DFT results

formula	theory	length of the newly formed Pt–Si bond in the first product [Å]	Mayer's bond order for the new platinum-silicon bond in the first-listed product	q_Pt (Hirshfeld, product 1) [e]	d(H–C) of the new bond in the second product [Å]	MBO of the newly formed H–C bond in product 2
gas-phase silylation Pt(MeCp)(CH3)3 + SiHCl3 → Pt(SiCl3)(MeCp)(CH3)2 + CH4	ωB97X-D3(BJ)	2.25	0.96	0.40	1.10	1.00